DFT results

Formula & Method & Initial-state Mo-Cl bond length for the ligand that is lost [Å] & Total WMBO to the leaving ligand & Relaxed force constant of the cleaved bond, before cleavage [N/m] & QTAIM charge of the leaving ligand in the reactant [e] & Bond snapping energy (electronic, unrelaxed fragments) [kJ mol⁻¹] \\
\hline
gas-phase reaction Mo(NtBu)2Cl2 → Mo(NtBu)2Cl + Cl & PBE0-D3(BJ) & 2.289 & 0.76 & 235 & -0.57 & 438 \\
gas-phase reaction MoCl4(NH2) → MoCl3(NH2) + Cl & PBE0-D3(BJ) & 2.306 & 0.84 & 196 & -0.51 & 289 \\